monoclinic F6LuRb3 [C2/m, monoclinic]
functional: rev-vdW-DF2
electron effective mass m*: 0.50 m_0

trigonal O6Os2Sr [P-31m, trigonal], (11-20) surface plane, 10.6 Å film
functional: vdW-DF
remark: doubtful: it includes the strain energy of another functional's geometry
surface formation energy: 1.0 J m-2

tetragonal Ta5W4Zn [P4/mmm, tetragonal], (101) surface plane, 6.3 Å film
functional: DFT-PBEsol
surface formation energy: 3.6 J m-2

LiSbS [P21/m], (100) surface, 8.8 Å film
functional: DFT-PBEsol
surface formation energy: 0.3 J m-2

monoclinic IrLa3Pt2 [C2/m, monoclinic], point defect Pd_{Pt} (site 2 of 2), 1 in 12
functional: mBEEF
density of electronic states g(E) within roughly 0.4 eV on either side of the Fermi level: 0.609 states/eV per atom

cubic Ge4Li4Lu3Pt4Y [P-43m, cubic]
functional: DFT (r2SCAN)
hole effective mass mh* harmonically averaged over directions: 0.199 m_0
formation energy referenced to the F-43m phases of LiLuPtGe and LiYPtGe: 0.109 meV/atom

monoclinic AgNiZn4 [C2/m, monoclinic], (100) surface plane, 12.9 Å film
functional: DFT (r2SCAN)
work function: 3.7 eV

monoclinic Ca2Cu9Sr [C2/m, monoclinic]
functional: PET-MAD-S 1.6 (machine-learned potential)
modulus of rigidity (Hill average): 26.83 GPa
Young's modulus E in the Hill approximation: 71.49 GPa
Hill-averaged Poisson ratio: 0.332
longitudinal wave speed cL in a polycrystal: 4.115 km/s
shear sound speed (polycrystalline): 2.063 km/s
Debye temperature from elastic constants: 272.1 K

CoRuPt2Ni6Al6 [Imm2]
functional: MACE-MPA-0 (machine-learned potential)
bulk modulus: 177 GPa

monoclinic HfS2Se2Sn [C2, monoclinic], point defect P_{S} (3-fold site), 1 in 8
functional: DFT-PBEsol
density of electronic states g(E) within roughly 0.4 eV on either side of the Fermi level: 0.182 states/eV per atom

orthorhombic Br2Cl2Fr3K [Cmmm, orthorhombic]
functional: DFT (r2SCAN)
mean atomic volume: 45 Å³ per atom

orthorhombic Cd2La6Ru6Zn [Immm, orthorhombic]
functional: DFT (r2SCAN)
density of electronic states g(E) within roughly 0.4 eV on either side of the Fermi level: 0.738 states/eV per atom
formation energy referenced to the Immm phases of La2Ru2Zn and La2Ru2Cd: 3.863 meV/atom